r²SCAN+rVV10 gives Ca-substituted perovskite BaZrO$_{3}$ (4 Ca on Ba sites per 8 formula units) (one special quasirandom structure, stress-free) (remark: not checked against measurements; the perovskite cell's tilts and polarity may come from its cation order) an E$_{form}$ from 0.5 perovskite-type BaZrO$_{3}$ and 0.5 perovskite-type CaZrO$_{3}$ of 202.4 meV per formula unit.